First-principles data

| compound | space group | case | functional | result |
|---|---|---|---|---|
| AgAlSiTe4 | I-4 | - | DFT (r2SCAN) | hole mass (harmonic mean over directions) 0.336 m_e; shear modulus (Hill average) 18.35 GPa; Young's modulus (Hill average) 46.14 GPa; elastic constant C11 46.67 GPa; elastic constant C12 19.32 GPa; elastic constant C13 26.51 GPa |
| trigonal W5Ta4 | P-3m1 | (10-10) surface plane, 15.7 Å thick | DFT-PBEsol | density of states within about 0.2 eV of the Fermi level 0.815 states/eV per atom |
| tetragonal Al5Co4Fe | P4/mmm | - | DFT (r2SCAN) | net moment 0.02 μB/atom |
| monoclinic CoTa5 | C2/m | (100) surface plane, 9.6 Å thick | DFT-PBEsol | surface energy 3.16 J/m2 |